Calculations on Ti$_{3}$HfSi$_{3}$Ge [Pm] with PBEsol yield a density of 6.445 g/cm³, a mean distance to the nearest neighbour of 2.519 Å, a lattice constant a of 5.067 Å, a lattice constant b of 3.684 Å, a lattice constant c of 6.612 Å and a β of the conventional cell of 90.53 °.

Calculations on gallium indium nitride (GaIn$_{2}$N$_{3}$) [Cmcm] with r²SCAN+rVV10 yield a density of 7.013 g/cm³, a mean distance to the nearest neighbour of 2.042 Å, a lattice constant a of 3.553 Å, a lattice constant b of 18.89 Å, a lattice constant c of 4.819 Å and a mean distance from the In site to its 3 nearest neighbours of 2.143 Å.

With rev-vdW-DF2, we obtain for PbSi$_{4}$C$_{3}$Ge$_{2}$ [P3m1] a density of 5.418 g/cm³, a mean distance to the nearest neighbour of 2.106 Å, a lattice constant a of 3.171 Å, a lattice constant c of 17.63 Å and a mean distance from the Pb site to its first shell of neighbours of 2.434 Å.

Calculations on barium zirconium titanium oxide (Ba$_{2}$ZrTiO$_{6}$) [Pmm2] with PBEsol yield a density of 6.113 g/cm³, a mean distance to the nearest neighbour of 2.139 Å, a lattice constant a of 4.103 Å, a lattice constant b of 8.110 Å, a lattice constant c of 4.162 Å and a mean distance from the Ba site to its 8 nearest neighbours of 2.869 Å.

Calculations on C [Fd-3m] with rev-vdW-DF2 yield a density of 3.510 g/cm³, a mean distance to the nearest neighbour of 1.545 Å, a lattice constant a of 3.569 Å and a shortest distance from C to another atom of 1.545 Å. Experimentally, it has a density of 3.51 g/cm³ (cubic) and a = 3.57 Å (cubic, 298 K).

Calculations on manganese zirconium oxide (MnZrO$_{3}$) [R$\bar{3}$] with r²SCAN yield a density of 5.266 g/cm³, a mean distance to the nearest neighbour of 2.061 Å, a lattice constant a of 5.429 Å, a lattice constant c of 14.39 Å and a mean distance from the Zr site to its 6 nearest neighbours of 2.118 Å.

With r²SCAN, we obtain for magnesium cadmium mercury sulfide (MgCdHg$_{2}$S$_{4}$) [Pmm2] a density of 5.529 g/cm³, a mean distance to the nearest neighbour of 2.503 Å, a lattice constant a of 4.154 Å, a lattice constant b of 8.300 Å, a lattice constant c of 5.803 Å and a mean distance from the S site to its 4 nearest neighbours of 2.534 Å.

With PBE, we obtain for fcc elemental iron [Fm$\bar{3}$m] (remark: not the ground state) a density of 8.688 g/cm³, a mean distance to the nearest neighbour of 2.471 Å, a lattice constant a of 3.495 Å and a mean distance from the Fe site to its 12 nearest neighbours of 2.471 Å. Experimentally, it has a density of 7.65 g/cm³ (γ, fcc, high-temperature phase) and a = 3.647 Å (γ, fcc, above 912 C).

With PBEsol, we obtain for Na4SiCS6 [C2] a density of 2.088 g/cm³, a mean distance to the nearest neighbour of 2.203 Å, a lattice constant a of 11.08 Å, a lattice constant c of 7.609 Å, a β of the conventional cell of 110.0 ° and a mean distance from the Na site to its first shell of neighbours of 2.894 Å.

With LDA, we obtain for rutile SnO2 [P42/mnm] a density of 7.017 g/cm³, a mean distance to the nearest neighbour of 2.046 Å, a lattice constant a of 4.726 Å, a lattice constant c of 3.194 Å and a mean distance from the Sn site to its 6 nearest neighbours of 2.053 Å. Measurements on it find a density of 6.99 g/cm³ (cassiterite, pure material) and a = 4.737, c = 3.185 Å (tetragonal).

With r²SCAN, we obtain for CoCdCr4O8 [F-43m] (remark: not the ground state) a density of 5.481 g/cm³, a mean distance to the nearest neighbour of 2.000 Å, a lattice constant a of 8.503 Å and a mean distance from the Cd site to its 4 nearest neighbours of 2.114 Å.

With PBEsol, we obtain for CuAu-ordered Ga$_{2}$SbAs [P$\bar{4}$m2] a density of 5.458 g/cm³, a mean distance to the nearest neighbour of 2.523 Å, a lattice constant a of 4.167 Å, a lattice constant c of 5.889 Å and a mean distance from the Ga site to its 4 nearest neighbours of 2.553 Å.

With PBE, we obtain for ZrW$_{3}$GeSi$_{7}$ [I4mm] a density of 8.676 g/cm³, a mean distance to the nearest neighbour of 2.659 Å, a lattice constant a of 4.635 Å, a lattice constant c of 16.25 Å and a mean distance from the Zr site to its 10 nearest neighbours of 2.707 Å.

With PBEsol, we obtain for thallium sodium silver oxide (TlNa$_{2}$AgO$_{2}$) [I4mm] a density of 6.252 g/cm³, a mean distance to the nearest neighbour of 2.150 Å, a lattice constant a of 4.494 Å, a lattice constant c of 10.26 Å and a mean distance from the Tl site to its first shell of neighbours of 2.376 Å.

Calculations on Ca$_{2}$NaSb$_{3}$O$_{10}$ [P4/mmm] with PBE yield a density of 4.535 g/cm³, a mean distance to the nearest neighbour of 2.087 Å, a lattice constant a of 3.907 Å, a lattice constant c of 15.08 Å and a mean distance from the Sb site to its first shell of neighbours of 1.984 Å.

With r²SCAN, we obtain for B3Al2Sb5 [Imm2] a density of 5.182 g/cm³, a mean distance to the nearest neighbour of 2.359 Å, a lattice constant a of 3.942 Å, a lattice constant b of 20.22 Å, a lattice constant c of 5.588 Å and a mean distance from the B site to its 4 nearest neighbours of 2.332 Å.

Calculations on cadmium magnesium phosphide (Cd$_{3}$Mg$_{3}$P$_{4}$) [P$\bar{4}$2m] with PBE yield a density of 3.853 g/cm³, a mean distance to the nearest neighbour of 2.631 Å, a lattice constant a of 6.152 Å, a lattice constant c of 6.081 Å and a mean distance from the Mg site to its 4 nearest neighbours of 2.601 Å.

Calculations on Nb$_{2}$S$_{2}$SeTe [P3m1] with PBE+D3(BJ) yield a density of 6.079 g/cm³, a mean distance to the nearest neighbour of 2.563 Å, a lattice constant a of 3.396 Å, a lattice constant c of 12.49 Å and a mean distance from the Nb site to its 6 nearest neighbours of 2.583 Å.

Calculations on zirconium tin telluride (ZrSn$_{3}$Te$_{8}$) [R$\bar{3}$m] with PBEsol yield a density of 6.559 g/cm³, a mean distance to the nearest neighbour of 2.918 Å, a lattice constant a of 8.069 Å, a lattice constant c of 19.77 Å and a mean distance from the Te site to its 3 nearest neighbours of 2.958 Å.

Calculations on beta-quartz germanium(IV) oxide [P6$_{2}$22] with PBEsol yield a density of 3.463 g/cm³, a lattice constant a of 5.408 Å and a lattice constant c of 5.941 Å. In experiments on GeO2 (argutite, P42/mnm), the density is 6.28 g/cm³ (from X-ray cell).

Calculations on lead gallium vanadium oxide (Pb$_{2}$GaVO$_{6}$) [P4/mmm] with PBE yield a density of 8.642 g/cm³, a mean distance to the nearest neighbour of 2.071 Å, a lattice constant a of 3.915 Å, a lattice constant c of 7.912 Å and a mean distance from the V site to its 6 nearest neighbours of 1.921 Å.

Calculations on As [Pm-3m] with PBE yield a density of 6.119 g/cm³, a mean distance to the nearest neighbour of 2.729 Å, a lattice constant a of 2.729 Å and a mean distance from the As site to its 6 nearest neighbours of 2.729 Å. Experiment gives As (gray arsenic (α), R-3m) a density of 5.73 g/cm³.

Calculations on hafnium zirconium tin oxide (HfZrSn$_{2}$O$_{8}$) [P2] with r²SCAN yield a density of 7.262 g/cm³, a mean distance to the nearest neighbour of 2.035 Å, a lattice constant a of 4.882 Å, a lattice constant b of 5.718 Å, a lattice constant c of 5.203 Å and a β of the conventional cell of 90.47 °.

With rev-vdW-DF2, we obtain for Re$_{2}$S$_{3}$Se [P3m1] a density of 8.405 g/cm³, a mean distance to the nearest neighbour of 2.424 Å, a lattice constant a of 3.178 Å, a lattice constant c of 12.37 Å and a mean distance from the Re site to its 6 nearest neighbours of 2.444 Å.